Compound; Theory; Remark; Energy per atom to add monolayer 3 from the unstrained bulk metal [eV]
pseudomorphic osmium on the bare (100) face of cubic-phase TaN; RPBE; "the same calculation in r2SCAN+rVV10 missed its lab check on wetting; includes a change of the substrate itself; a form with a torn or sheared substrate is lower; a soft, vacancy-free slab, unlike the real crystal; the slab's layers can slide, which moves energies by 0.2 eV"; 0.61